compound	system	functional	remark	result
fourth transition state in the aqueous cleavage of the Ge-O bond of Ge(OH)2F-OSiH3 (a cluster model of SiGe's oxide) by water	3 further explicit waters, in pure water, associative path; at this point: Ge-O breaks	ωB97M-V/SMD//B3LYP-D4	-	Ge-O Wiberg bond order (bond to the leaving group) 0.11; intrinsic atomic orbital charge on the central Ge 1.81 e; intrinsic atomic orbital charge on the leaving O -0.90 e
gas-phase dissociation InMe3(PMe3)⁺ → InMe2(PMe3)⁺ + CH3	-	ωB97M-V//ωB97X-D3(BJ)	not checked against measurements	dissociation energy at 0 K 0.39 eV
gas-phase reaction RuCl2(CO)3 → RuCl(CO)3 + Cl	-	a collision-limit estimate on ωB97M-V//PBE0-D3(BJ) with Lindemann falloff	not checked against measurements	log10 of an upper bound on the rate constant in s⁻¹ (300 °C, in 100 Pa of N2) -8.6
diffusion of the Ti vacancy along the Σ5 (310)[001] symmetric tilt grain boundary in rock-salt TiN	-	GGA-PBEsol	not checked against measurements	segregation energy from the same defect in bulk TiN (negative if bound) -0.34 eV
gas-phase dissociation ZrCl3(OiPr) → ZrCl3 + OiPr	-	B2GP-PLYP-D3(BJ)//ωB97X-D3(BJ)	not checked against measurements	bond dissociation energy at 0 K 5.26 eV
reaction TiBr4* + SiH3* → TiBr3* + SiH3Br* on Si-terminated C49-TiSi2(021) (axes a < c < b)	-	harmonic transition-state theory on rev-vdW-DF2	this method missed its lab check on barriers; the barrier may be too low, as DFT didn't follow the whole path; a lower minimum lies just before the saddle; DFT didn't follow the whole path	log10 of the forward rate constant in s⁻¹ (200 °C, per site at unit coverages) 5.2; log10 of the forward rate constant in s⁻¹ (300 °C, per site at unit coverages) 6.4; log10 of the forward rate constant in s⁻¹ (400 °C, per site at unit coverages) 7.3
the bcc Mo(110) / 35.6 O atoms per nm² / bcc Mo(110) junction	listed from the bottom up, close-packed rows parallel	LDA + Landauer transport	the same calculation in r2SCAN missed its lab check on sharp joins of pure metals; an idealized interface; its magnetic state is unsure; a lower structure may exist	specific resistance 7.11 fΩ m²; mean electron reflection probability 89.6 %; Landauer conductance per area 0.1259 ×10¹⁵ S/m²
amorphous SiO2	one HCl molecule	transition-state theory on r2SCAN on r2SCAN+rVV10 geometries	not checked against measurements; a learned potential made the glass; may hold only below about 10^5 Pa; uncertain by an order of magnitude or more; a real film may be far more permeable	log10 of the permeability in mol/(m s Pa) (dilute gas, 25 °C, median over 5 cells) -41.4
HfO₂/Si(001) interface with a nearby oxygen vacancy	depth 4.2 Å in a-HfO₂ from interface 2, the lower face of Si(001), with 3 Hf nearest neighbours	HSE	one site in one model; a metastable level; this method missed its lab check	transition level above valence band of Si (+1/0) 0.95 eV; transition level below conduction band of Si (+1/0) 0.18 eV; transition level above valence band of amorphous HfO2 (+1/0) 3.67 eV; transition level below conduction band of amorphous HfO2 (+1/0) 1.88 eV
SiH₂Cl adsorbed on the Si-terminated Mo₅Si₃(110) surface	-	r2SCAN+rVV10//rev-vdW-DF2	the same calculation in rev-vdW-DF2 missed its lab check; some starts fell apart, so it may be short-lived	formation energy (against SiH4(g), HCl(g) and H2(g)) -2.36 eV
wurtzite AlN with Sc on 8.33% of the cation sites	(0001) film at -3% biaxial strain, one quasi-random Al44Sc4N48 cell, lowest unconstrained path found for polarization reversal in 48 formula units	r2SCAN+rVV10	-	volume per cation site (at the transition state) 20.98 Å³; c/a ratio (at the transition state) 1.712; calculated band gap (at the transition state) 4.3 eV
the reaction RuH(PF3)2* → RuH(PF3)* + PF3* on Ru(0001)	-	RPBE//rev-vdW-DF2	a bond is so stretched that an adsorbate may be little more than its pieces; a ligand is bound by another atom than usual	activation barrier from the adsorbed reactant 0.01 eV